Q: What does r2SCAN with HSE06 band edges + a polaron self-interaction correction give for Ba on In's site in InAl3As4 [P-43m] (an ordered alloy) (remark: may be too deep; a charge may not be stable; this method missed its lab check)?
A: The transition level above valence band (0/-1) is 0.99 eV and the transition level below conduction band (0/-1) is 1.16 eV.

Q: What does r2SCAN give for an O atom (bonded to 4 In; 2.59 Å from the defect) at an O vacancy (charge 0; the missing O was bonded to 4 In; nearest metals In at 1.7 Å, In at 2.0 Å, In at 2.3 Å, In at 2.7 Å and In at 3.4 Å) in amorphous In2O3 (a-In2O3) (remark: not checked against measurements; a learned potential made the glass; with the core hole its sign may differ)?
A: The initial-state O 1s binding-energy shift (relative to its element's mean in the defect-free film) is 0.48 eV and the initial-state O 1s binding-energy shift (relative to the same atom without the defect) is 0.19 eV.

Task: estimate the r2SCAN on r2SCAN+rVV10 geometries result for a C atom (bonded to H and 2 C, and to 2 Ru of the surface) of intact adsorbed Mo(C6H6)2 on adsorbate-free Ru (0001) facet (at a coverage of 0.99/nm²) (remark: partly dissociated, with a bond stretched by over 18%; at best metastable, as a reacted form is lower).
Answer: Bader charge of C (ground state) -0.18 e, Bader charge of C (with the core hole, counting its charge) -1.16 e and adsorbate's gain of Bader electrons with the core hole (which overstates the charge transfer) 0.90

Task: estimate the PBEsol on HSE06 geometries result for the H–Zr complex (H_i–Zr_Al) in AlN (aluminum nitride) (charge -1, spin 1/2, about Cs symmetry, nucleus: Al with 4 N at 1.85 to 1.91 Å, 3.06 Å from the atom with the most spin) (remark: the isotropic part lacks core polarization).
Answer: isotropic ²⁷Al hyperfine coupling a 38.1 MHz and axial ²⁷Al hyperfine coupling b (A∥ = a + 2b) 0.45 MHz

Task: estimate the r2SCAN result for model 2 of a normal Si-Si bond with 2 extra Cl atoms near the SiO2/Si(001) interface (d_int = 1.9 Å (in Si, from interface #1)) (remark: one site in one model; the defect moves or rebonds away from this site; its rebonding leaves an atom further out short of a bond; not checked against measurements).
Answer: binding energy (positive if bound) relative to 2 free Cl atoms (charge +2 before and after) 5.08 eV and binding energy (positive if bound) relative to 2 free Cl atoms (charge +1 before and after) 5.29 eV

Q: What does r2SCAN with a full core hole give for an O atom (neighbours Ga at 1.83 Å (which has 4 O), Ga at 1.89 Å (4 O), Ga at 1.91 Å (5 O)) in amorphous Ga-Zn oxide (Ga:Zn = 2:1) (defect-free, quenched sample 7, 1 eV broadening, energy scale calibrated to ZnO's measured peak) (remark: not checked against measurements; a learned potential made the glass)?
A: The peak cross-section of the O K-edge absorption (1st of 2 peaks) is 1.32 Mb and the peak cross-section of the O K-edge absorption (2nd of 2 peaks) is 0.77 Mb.

Q: What does LDA give for tetragonal P42/nmc HfO2 with Gd substituting 12.5% of the cation sites and F substituting 6.25% of the anion sites (fully relaxed, single Hf28Gd4O60F4 SQS) (remark: not checked against measurements; the tetragonal cell is distorted, and is tetragonal only on average)?
A: The shortest edge of the pseudocubic cell is 5.065 Å, the middle edge of the pseudocubic cell is 5.080 Å and the longest edge of the pseudocubic cell is 5.138 Å.

Q: What does HSE06 on r2SCAN geometries give for an O atom (bonded to 1 In, 1 Ga and 1 Zn at 1.84 to 2.12 Å) in amorphous In-Ga-Zn oxide (In:Ga:Zn = 1:3:2) (defect-free, quenched sample 8) (remark: such values missed their lab check; a learned potential made the glass)?
A: The quadrupole coupling C_Q of ¹⁷O is 4.00 MHz.